Computed values

Formula	Symmetry	System	Functional	Remark	Result
ZrTiNb2I12 (zirconium titanium niobium iodide)	C2/m, #12	-	HSE06+D3(BJ)	-	magnetic moment 0.25 μB per atom
Sr-Ag-Sn compound Sr2Ag6Sn	P-3m1, #164	(10-10) face, 10.3 Å film	GGA-PBEsol	-	E_surf 0.75 J m⁻²
MgSn3O4	C2/m	-	r²SCAN	doubtful	m_e* 0.70 m_e
NbVO5 (niobium vanadium oxide)	Pnma, #62	Ir_V defect, 1 in 4	r²SCAN	-	unit cell dimension a 11.71 Å; unit-cell parameter b 5.562 Å; lattice constant c 7.068 Å; average bond length at the dopant site (4 nearest neighbors) 1.827 Å; atomic volume change ΔΩ/Ω_0 -0.425 %
BaBiBO4	P-1	neutral B vacancy, 28-atom cell, from the pure elements	PBEsol+D3(BJ)	doubtful: it includes the strain energy of another functional's geometry	formation enthalpy 9.21 eV
Y5NiTe4 (yttrium nickel telluride)	I4/m, #87	-	LDA	-	calculated band-gap energy 0.00 eV
Sn2Ge3C	Imm2, #44	-	GGA-PBEsol	-	E_form 0.41 eV/atom
K3TiCl6 (potassium titanium chloride)	R-3, #148	-	GGA-PBEsol	-	magnetic moment 0.10 μB per atom